Calculated properties

## Mn₂CoPt₂Ni₃ (Amm2, #38)
DFT-r2SCAN results
cell parameter a: 3.730 angstrom
b lattice parameter: 7.453 angstrom
lattice constant c: 7.355 angstrom
density: 11.94 g/cm³
⟨d_NN⟩: 2.541 angstrom